{"compound": "Mg2HgZn2Te5", "space_group": "R3m", "method": "PET-OMat-S (machine-learned potential)", "G_VRH [GPa]": 14.65, "VRH-averaged elastic modulus E [GPa]": 38.77, "c11 [GPa]": 56.39, "c12 [GPa]": 28.20, "c13 [GPa]": 23.11, "c33 [GPa]": 67.92}
{"compound": "tetragonal ordered Zr0.5Ti1.5Ge", "space_group": "#107", "method": "PET-MAD-S 1.6 (machine-learned potential)", "enthalpy of formation [eV/atom]": -0.7}
{"compound": "rhombohedral ordered CaTe0.25Se0.75", "space_group": "#166", "method": "r2SCAN", "average electron effective mass [m0]": 0.39}
{"compound": "NaBO2", "space_group": "C2/c", "method": "AFQMC", "cohesion energy [eV/atom]": 5.536}
{"compound": "tetragonal Ba2AgCu", "space_group": "#123", "method": "PBEsol", "(ρλ)_ab [10⁻¹⁶ Ω m²]": 10.75, "(ρλ)_c [10⁻¹⁶ Ω m²]": 13.95, "Voigt-Reuss-Hill Poisson ratio ν_VRH": 0.295, "polycrystalline longitudinal sound velocity [km/s]": 2.716, "polycrystalline transverse sound velocity [km/s]": 1.466, "elastic-constant Debye temperature T_D [K]": 156.8}
{"compound": "tetragonal CaZn2GaSi", "space_group": "#107", "system": "constrained to the SrZn2GaSi lattice", "method": "PBEsol", "remark": "without LO-TO splitting", "ω_max(Γ) [cm⁻¹]": 332}
{"compound": "trigonal Ag2AuSn2", "space_group": "#156", "system": "at 3 GPa", "method": "r2SCAN", "remark": "doubtful: the cells may differ in a second way, such as a distortion that only some of them made, so their differences needn't come from the stated change", "lattice parameter c [angstrom]": 5.905, "nearest-neighbor distance averaged over all atoms [angstrom]": 2.779, "mean bond length between the Ag site and its 11 nearest neighbours [angstrom]": 3.012}
{"compound": "rhombohedral Sn2Hg2SeTe3", "space_group": "#160", "method": "r2SCAN+rVV10", "density of states within about 0.2 eV of the Fermi energy [states/eV per atom]": 0.371}
{"compound": "trigonal NbVN", "space_group": "#157", "method": "PBEsol", "remark": "without LO-TO splitting", "ω_max(Γ) [cm⁻¹]": 630}
{"compound": "monoclinic Cs2WO2S2", "space_group": "#15", "method": "r2SCAN", "average electron effective mass [m0]": 1.57}
{"compound": "cubic TiNb3C4", "space_group": "#221", "method": "RPA@PBEsol", "remark": "doubtful: it includes the strain energy of another functional's geometry", "enthalpy of formation [eV/atom]": -0.7}
{"compound": "monoclinic InGaAs2O8", "space_group": "#5", "method": "r2SCAN+D3(BJ)-ATM", "cell volume per atom [Å³/atom]": 15}